Computed values

Within PET-OMAD-S (machine-learned potential), intermetallic Sc2Pd2Pb (space group P4/mbm) (+1.5% biaxial strain in the (110) plane) is found to have an energy relative to the unstrained cell of 3.467 meV/atom and a mean in-plane stress, positive in tension of 1.915 GPa. Within GAM, the gallium aluminum phosphide GaAl3P4 (space group Pmm2) (-1.5% biaxial strain in the (100) plane) is found to have an energy relative to the unstrained cell of 5.811 meV/atom and a mean in-plane stress, positive in tension of -2.935 GPa. Within GW (G0W0@PBE), tetragonal germanium dioxide (+1% uniaxial strain along [100], other dimensions held) is found to have a theoretical band gap of 3.49 eV. Experimentally, unstrained GeO2 (rutile, P42/mnm) has an optical gap of 5.35 eV (direct-allowed transition). intermetallic Ta8Co3NiAl12 (space group R-3m) (at 7.5 GPa) was studied in PET-OMat-S (machine-learned potential), where its volume equals 14.1 Å³/atom. Within r2SCAN, ZnGeO3 (zinc metagermanate) (space group R32) is found to have a theoretical band gap of 2.37 eV. Within LDA, intermetallic CaAgBi2 (space group P4/nmm) (remark: without LO-TO splitting) is found to have a top optical phonon of 176 cm-1. Within GFN1-xTB (tight binding), Bi3 Sb1 Se2 Te4 (space group Pm) (+2% biaxial strain in the (010) plane, other dimensions held) is found to have an energy relative to the unstrained cell of 5.975 meV/atom and a mean in-plane stress, positive in tension of 1.417 GPa. Within r2SCAN, In2AlNAs2 (space group P-3m1) is found to have a density of 6.536 g/cm³, a mean distance to the nearest neighbour of 2.518 Å, a lattice constant a of 3.632 Å, a lattice constant c of 9.350 Å and a mean distance from the N site to its 6 nearest neighbours of 2.458 Å. Within WC, Bi1 La1 Sb1 Y1 (space group R3m) (+2% uniaxial strain along [11-20], other dimensions held) is found to have a density of states within about 0.2 eV of the Fermi level of 0.159 states/eV per atom and a mean Fermi velocity of 5.753 10⁵ m/s. Within PBEsol+DMFT, Mo4AuGeC2 (space group P-6m2) is found to have a largest lasting moment of a d shell in the paramagnet of 0.083 μB, a largest instantaneous moment of a d shell of 1.756 μB and a mass enhancement of the quasiparticles of 1.100. Within PET-OMAD-S (machine-learned potential), intermetallic Ta5V2 (space group I4/mmm) is found to have an energy of formation of 0.03 eV/atom. CdSe (cadmium selenide) (space group I-43m) was studied in r2SCAN, where its theoretical band gap equals 1.47 eV. As measured, CdSe (P63mc) has a band gap of 1.7 eV (bulk).